DFT results

Formula	Symmetry	System	Method	Remark	Result
RbFe₂S₃	Cmcm	absolute temperature 600 K	DFT-r2SCAN	-	frequency below which heat is carried in 100 nm grains (50%) 82 cm-1; frequency below which heat is carried in 100 nm grains (90%) 193 cm-1
lunar caustic	R3c	-	DFT-r2SCAN	signs depend on the cell's orientation	ions' part of the Pockels coefficient (r13) 10.2 pm/V; ions' part of the Pockels coefficient (r33) 5.50 pm/V; ions' part of the Pockels coefficient (r51) 0.24 pm/V; ions' part of the Pockels coefficient (r22) -0.53 pm/V
Ag₂CdGeS₄	I-42m	-	DFT-r2SCAN	-	powder d 12.5 pm/V; largest d with pump and harmonic polarised alike 17.0 pm/V; Miller ratio 0.074 pm/V
yttrium tetrahydroborate	Fm-3c	-	DFT-r2SCAN	-	volume 10 Å³ per atom